Simulation summary

BFH2Mg3O5 [Pm, no. 6] was studied in r2SCAN shifted to the HSE06 gap, where its absorption threshold for vertical transitions at α = 1 μm⁻¹ equals 6.18 eV, its calculated absorption onset relative to the band gap equals 0.37 eV, its absorption threshold for vertical transitions at α = 10 μm⁻¹ equals 8.89 eV, its α_dir(589 nm) equals 0.00 per μm and its photovoltaic efficiency limit of a 0.5 μm film from direct optical transitions equals 0.0 %.
CMnNaO7P [P21, no. 4] was studied in r2SCAN+U shifted to the HSE06 gap, where its absorption threshold for vertical transitions at α = 1 μm⁻¹ equals 3.65 eV, its calculated absorption onset relative to the band gap equals 0.11 eV, its absorption threshold for vertical transitions at α = 10 μm⁻¹ equals 3.78 eV, its α_dir(589 nm) equals 0.00 per μm and its photovoltaic efficiency limit of a 0.5 μm film from direct optical transitions equals 0.8 %.